Calculations on Ti4CoAl7 (Imm2) (-4.5% (001) biaxial strain, out-of-plane dimension fixed) with DFT-PBE yield a mean distance to the nearest neighbour of 2.637 Å, a shortest distance from Ti to its first shell of neighbours of 2.633 Å and a longest distance from Ti to its first shell of neighbours of 2.956 Å. With DFT-PBEsol, we obtain for B2 AlNi (Pm-3m) (biaxially strained by +1.5% in the (111) plane) a density of states within about 0.2 eV of the Fermi level of 0.422 states/eV per atom, a mean Fermi velocity of 7.239 10⁵ m/s, an energy relative to the unstrained cell of 6.117 meV/atom and a mean in-plane stress, positive in tension of 5.537 GPa. Calculations on InGaAlP3 (P3m1) with DFT-PBE yield a lattice constant a of 3.998 Å, a lattice constant c of 9.836 Å, a density of 3.713 g/cm³, a mean distance to the nearest neighbour of 2.412 Å, a shortest distance from Al to its first shell of neighbours of 2.368 Å and a longest distance from Al to its first shell of neighbours of 2.424 Å. Calculations on Mg14AlSb (P-6m2) (biaxially strained by -1.2% in the (10-10) plane) with BLYP yield a volume of 22.9 Å³/atom. With DFT-PBE, we obtain for Mg4Cd4S5Se3 (R3m) (on the lattice of Mg4Zn4S5Se3) a mean electron mass of 0.20 m_e. With DFT-r2SCAN, we obtain for Rb2PtS2 (Immm) (-3.6% uniaxial deformation along [100]) a hole mass (harmonic mean over directions) of 1.476 m_e. Calculations on W2S3Se (P3m1) with rev-vdW-DF2 yield a lattice constant a of 3.202 Å, a lattice constant c of 12.57 Å, a density of 8.078 g/cm³ and a mean distance to the nearest neighbour of 2.439 Å. Calculations on Ga4Br7 (R-3m) with GLLB-SC yield a calculated smallest direct gap of 3.163 eV.